Simulation summary

## pilsenite (Bi4Te3), cadmium dopant on a bismuth site (3-fold site), sublattice concentration 1/16
AM05 results
remark: doubtful: it includes the strain energy of another functional's geometry
substitution energy E_sub: 0.98 eV

## tetragonal RuSc2Zn2 in I4/mmm, (101)-oriented surface, film 12.6 angstroms in thickness
HSE12s results
theoretical band-gap energy: 0.00 eV

## B8 AlAs, manganese dopant on an aluminum site, sublattice concentration 1/18
PBEsol+DMFT results
highest long-lived on-site d-electron moment in the paramagnetic (PM) phase: 3.537 Bohr magnetons
largest instantaneous d-shell magnetic moment: 3.699 Bohr magnetons

## SrPbZn2O2S2 in P3m1
rev-vdW-DF2 results
electron effective mass: 0.28 mₑ

## monoclinic CoFe5Ge6 in P2/m, neutral germanium vacancy (next to 2 Co and 4 Fe), relative to the pure elements, supercell of 24 atoms
r2SCAN+rVV10 results
remark: doubtful: it includes the strain energy of another functional's geometry
energy of formation: 1.47 eV

## monoclinic Pt4W in C2/m, nickel dopant on a platinum site, sublattice concentration 1/24
DFT (PBEsol) results
substitution energy E_sub: 0.11 eV

## T′-CuLa2O4 in I4/mmm, magnesium dopant on a copper site, sublattice concentration 1/5
HISS results
average DOS within approximately ±0.4 eV of the Fermi level: 0.045 states/eV per atom

## orthorhombic Ba2CaO6Pd3 in Fmmm, bismuth dopant on a palladium site (site 2 of 2), sublattice concentration 1/6
r2SCAN+D3(BJ) results
total spin moment per cell: 1 Bohr magnetons
maximum local spin moment: 0.132 Bohr magnetons

## triclinic ordered NbW0.5Mo0.5Se4 in P1, neutral niobium vacancy (site 1 of 2), periodic cell with 24 atoms
hybrid DFT (HSE06) results
remark: doubtful: the cells may differ in a second way, such as a distortion that only some of them made, so their differences needn't come from the stated change
average DOS within approximately ±0.4 eV of the Fermi level: 0.280 states/eV per atom

## MgAgAs-type ErPtSb, (110)-oriented surface, film 4.6 angstroms in thickness
DFT (r2SCAN) results
net magnetization: 0.97 Bohr magnetons per atom

## tetragonal As2Pd7Te2Zn in I4/mmm, neutral antisite tellurium on the arsenic sublattice, relative to the pure elements, supercell of 24 atoms
r2SCAN+rVV10 results
energy of formation: 0.05 eV

## monoclinic Hf2N2V in C2/m
DFT (r2SCAN) results
ΔEf: -1.51 eV/atom